- Sc6CN2 in C2/m: r²SCAN formation energy -1.15 eV/atom